Relaxed structures from a DFT study of these cases:
- a C dangling bond (backed by three C, a C on a Si site of the top layer) with added SH near the interface of SiO2 on the polar faces of 4H-SiC (model 4)
- a C dangling bond (backed by three C, a C on a Si site of the top layer) near the interface of SiO2 on the polar faces of 4H-SiC (model 4)

They can include metastable forms and reference structures, such as a clean host or a free molecule. Learned potentials proposed many of the starting structures, and made any amorphous part.

A periodic cell (C92H8O62SSi118, charge +1, net moment 1 μB), relaxed in HSE06:
281
Lattice="11.0972 0 0 -0.4268 11.089 0 -0.2095 -0.4619 25.8273" pbc="T T T"
C 10.214 9.212 0.566
C 1.645 0.392 0.73
C 9.737 1.124 0.734
C 6.711 1.919 0.703
C 0.762 3.33 0.727
C 8.885 4.122 0.664
C 7.175 9.963 0.681
C 3.769 2.574 0.848
C 5.922 4.715 0.822
C 2.945 5.533 0.796
C -0.042 6.281 0.778
C 8.046 7.031 0.81
C 5.069 7.736 0.843
C 2.185 8.563 0.774
C 4.18 10.665 0.762
Si 6.317 0.151 1.267
Si 8.45 2.373 1.31
Si 1.681 6.791 1.321
Si 9.77 7.52 1.324
Si 0.804 9.745 1.323
Si 8.918 10.458 1.264
Si 3.349 0.84 1.391
Si 0.35 1.608 1.357
Si 2.479 3.817 1.37
Si 10.594 4.57 1.355
Si 7.626 5.304 1.391
Si 4.645 6.005 1.376
Si 6.77 8.24 1.394
Si 5.445 3.057 1.532
Si 3.841 8.97 1.531
C 6.351 0.128 3.204
C 0.363 1.598 3.246
C 8.47 2.349 3.223
C 10.603 4.558 3.248
C 1.663 6.791 3.233
C 9.765 7.524 3.23
C 0.795 9.724 3.226
C 8.911 10.46 3.189
C 3.354 0.845 3.279
C 2.49 3.812 3.268
C 7.625 5.293 3.278
C 4.656 6.016 3.277
C 6.776 8.257 3.277
C 5.477 3.059 3.365
C 3.809 8.985 3.364
Si 9.749 1.103 3.843
Si 1.641 0.361 3.871
Si 6.781 1.832 3.89
Si 3.758 2.572 3.916
Si 0.782 3.324 3.874
Si 8.904 4.061 3.879
Si 5.925 4.797 3.918
Si 2.932 5.542 3.87
Si -0.053 6.291 3.852
Si 8.062 7.025 3.878
Si 5.086 7.741 3.92
Si 2.075 8.498 3.89
Si 10.183 9.239 3.854
Si 7.203 9.986 3.851
Si 4.23 10.726 3.899
C 9.75 1.102 5.746
C -0.059 6.282 5.748
C 10.181 9.242 5.748
C 1.644 0.363 5.761
C 6.779 1.836 5.781
C 3.774 2.576 5.792
C 0.784 3.319 5.761
C 8.905 4.054 5.769
C 5.925 4.798 5.793
C 2.929 5.541 5.758
C 8.054 7.019 5.768
C 5.074 7.752 5.794
C 2.07 8.501 5.772
C 7.199 9.984 5.752
C 4.223 10.723 5.782
Si 8.054 0.608 6.402
Si 5.07 1.35 6.411
Si 2.063 2.093 6.392
Si 10.18 2.822 6.395
Si 7.204 3.562 6.409
Si 4.209 4.306 6.389
Si 1.218 5.046 6.373
Si 9.333 5.782 6.383
Si 6.347 6.522 6.408
Si 3.356 7.264 6.39
Si 0.361 8.007 6.383
Si 8.475 8.749 6.381
Si 5.499 9.486 6.403
Si 2.507 10.227 6.389
Si 10.604 10.966 6.379
C -0.065 -0.117 8.276
C 8.049 0.609 8.303
C 5.07 1.345 8.309
C 2.068 2.101 8.281
C 10.18 2.819 8.304
C 7.205 3.561 8.31
C 4.213 4.3 8.272
C 1.219 5.044 8.262
C 9.326 5.779 8.278
C 6.333 6.52 8.295
C 3.355 7.261 8.28
C 0.359 8.007 8.279
C 8.469 8.747 8.278
C 5.496 9.485 8.306
C 2.507 10.228 8.283
Si 1.649 0.378 8.88
Si 9.748 1.094 8.931
Si 6.775 1.84 8.933
Si 3.782 2.58 8.884
Si 0.789 3.333 8.907
Si 8.914 4.059 8.927
Si 5.913 4.79 8.902
Si 2.93 5.525 8.871
Si -0.061 6.269 8.877
Si 8.039 7.014 8.883
Si 5.057 7.761 8.911
Si 2.077 8.497 8.884
Si 10.174 9.25 8.884
Si 7.204 9.978 8.929
Si 4.211 10.707 8.928
C 2.933 5.51 10.747
C 1.653 0.389 10.755
C 9.738 1.09 10.842
C 6.773 1.842 10.84
C 3.785 2.572 10.764
C 0.787 3.34 10.815
C 8.917 4.063 10.838
C 5.904 4.783 10.796
C -0.057 6.267 10.754
C 8.031 7.012 10.755
C 5.052 7.763 10.809
C 2.076 8.491 10.764
C 10.177 9.255 10.765
C 7.203 9.98 10.835
C 4.208 10.701 10.843
Si 1.659 6.747 11.342
Si 9.756 7.511 11.314
Si 0.802 9.749 11.34
Si 3.356 0.871 11.404
Si 0.356 1.603 11.395
Si 5.464 3.056 11.421
Si 2.519 3.786 11.395
Si 7.61 5.289 11.403
Si 4.619 6.029 11.381
Si 6.771 8.252 11.418
Si 6.348 0.117 11.472
Si 8.479 2.345 11.482
Si 10.62 4.584 11.485
Si 3.753 8.97 11.467
Si 8.908 10.443 11.507
C 9.749 7.508 13.131
C 1.695 6.691 13.188
C 0.842 9.797 13.182
C 3.39 1.019 13.33
C 0.337 1.609 13.254
C 2.625 3.664 13.322
C 7.569 5.276 13.29
C 4.597 6.034 13.256
C 6.778 8.245 13.31
C 6.347 0.121 13.377
C 8.459 2.36 13.411
C 5.306 3.009 13.362
C 3.726 8.968 13.442
C 10.647 4.611 13.494
C 8.917 10.408 13.536
C 3.768 2.545 13.736
Si 1.638 0.407 13.843
Si 8.101 7.02 13.808
Si 0.832 3.277 13.946
Si 5.825 4.8 13.864
Si 2.931 5.478 13.872
Si -0.002 6.482 13.924
Si 5.089 7.715 13.909
Si 1.895 8.424 13.914
Si 10.346 9.1 13.924
Si 9.769 1.101 13.987
Si 6.741 1.852 14.008
Si 8.864 4.116 14.017
Si 4.193 10.732 13.953
Si 7.136 9.934 14.058
C 0.379 8.016 15.133
O 8.438 6.984 15.418
O 1.47 0.437 15.492
S 3.752 2.474 15.536
O 5.642 4.915 15.511
O 2.826 5.432 15.512
O 5.372 7.512 15.523
O 10.033 1.21 15.62
O 6.886 1.96 15.645
O 0.872 3.004 15.592
O 8.608 4.362 15.639
O 4.238 10.652 15.597
H 4.492 3.596 15.736
O 6.753 9.868 15.684
Si 0.44 1.521 16.166
H 0.379 8.077 16.214
Si 8.467 5.759 16.481
Si 5.615 6.24 16.5
Si 5.438 10.21 16.61
Si 2.901 5.538 17.129
Si 6.745 1.851 17.257
O 7.045 6.032 17.272
O 9.789 5.759 17.391
O 1.443 6.11 17.53
O 4.308 6.31 17.457
O 6.222 0.373 17.552
O 5.571 2.895 17.647
O 0.558 1.45 17.748
O 4.859 9.206 17.76
O 3.251 4.142 17.889
O 8.039 1.998 18.218
Si -0.026 6.228 18.241
O -0.346 7.782 18.563
Si 4.494 3.468 18.714
O 10.501 10.394 19.137
Si 0.242 0.881 19.228
Si 4.575 9.63 19.319
O 3.94 -0.244 19.461
O 3.748 2.307 19.488
O 0.049 5.257 19.548
Si -0.021 8.964 19.621
O 5.4 4.356 19.722
O 10.125 1.784 19.814
Si 8.506 1.962 19.792
O 1.578 9.018 19.761
O 5.957 10.004 20.004
O 1.596 0.958 20.107
Si 3.211 0.986 20.202
O 2.244 6.48 20.226
O 4.017 8.377 20.182
O 7.919 3.373 20.375
Si 2.521 8.03 20.627
O 7.957 0.756 20.733
Si 1.08 5.47 20.763
Si 6.458 3.897 20.885
O 8.246 9.275 20.947
O 10.566 8.498 21.081
Si 7.059 10.342 21.096
O 1.799 4.169 21.404
O 5.809 2.602 21.588
O 8.58 6.759 21.747
O 3.653 1.103 21.763
Si 9.153 8.269 21.81
O 6.571 5.137 21.901
O 0.386 6.195 22.028
O 2.142 8.213 22.203
Si 4.579 2.183 22.526
O 6.538 10.067 22.608
Si 7.502 6.117 22.777
O 3.795 3.538 22.927
Si 2.439 4.377 22.9
Si 1.382 7.03 23.029
O 2.595 5.954 23.302
O 6.638 7.384 23.39
O 9.197 8.579 23.411
Si 6.241 8.948 23.749
O 5.206 1.575 23.894
O 8.244 5.188 23.918
O 4.637 9.034 23.974
O 0.979 1.426 24.132
O 7.656 2.564 24.07
O 10.125 3.27 24.114
O 1.489 3.906 24.089
O -0.011 10.06 24.094
O 2.971 -0.341 24.169
O 0.332 7.472 24.178
Si 10.379 8.684 24.526
Si 8.657 3.741 24.601
Si 1.473 0.006 24.703
Si 0.473 2.847 24.707
Si 6.274 2.291 24.881
Si 3.464 9.626 24.901
O 7.03 9.462 25.068
O 5.746 3.844 25.249
O 2.45 8.335 25.232
H 9.536 0.675 25.462
H 2.768 5.08 25.533
H -0.253 5.807 25.512
H 7.798 6.561 25.548
H 3.629 2.121 25.583
H 4.798 7.284 25.579
